BaAlSiF [P4/nmm], (100) surface, 12.6 Å film / r²SCAN+D4+SOC / specific surface energy 0.8 J/m2
Ni4Fe5Mn [No. 99], (110) surface, 6.9 Å slab / DFT-PBEsol / WF 4.6 eV
ZnPd6Si [No. 139], (100) surface, 8.1 Å slab / HSE03 (remark: doubtful: it includes the strain energy of another functional's geometry) / specific surface energy 1.3 J/m2
AlCoFe2 [No. 47], Zn replacing Al, substituted fraction x = 1/8 / DFT-r2SCAN / electronic DOS in a window of about ±0.4 eV centered on the Fermi energy 0.657 states/eV per atom / spin polarization near EF -37.32 % / net magnetic moment of the simulation cell (spin only) 47.46 μ_B / highest spin magnetic moment among all atomic sites 2.742 μ_B